Calculations on conduction-band electrons in Cd1 Cu2 S1 Se3 Si1 in Cm with r²SCAN + spin-orbit coupling (remark: The undoped crystal's own electrons and holes change the coefficient by 10 μV/K or more up to 10¹⁸ per cm³ at 900 K, and the second set's often at heavier doping and lower temperature too. Those values hang on the gap, and on giving electrons and holes the same relaxation time. r2SCAN usually makes a gap too narrow. HSE06 gives these bands a gap of 1.64 eV) yield a maximum PF/τ at 600 K with a Seebeck coefficient of at least 100 μV/K in magnitude of 4.0 ×10¹⁰ W/(m K² s) and a maximum PF/τ at 900 K with a Seebeck coefficient of at least 100 μV/K in magnitude of 7.9 ×10¹⁰ W/(m K² s).